First-principles data

With RPBE, we obtain for Cl diffusion along the coincidence interface of W(001) with TiN(001) (surface cell ratio 8:9, misorientation 45°, ε1 = -0.2% and ε2 = -0.2% in TiN) (remark: the same calculation in r2SCAN missed its lab check; an idealized interface) a migration energy of the Cl–vacancy pair on W sites along [010] of 2.97 eV, a migration energy of the Cl–vacancy pair on W sites along [-100] of 2.97 eV and a migration energy of the Cl interstitial or interstitialcy along [010] of 2.69 eV.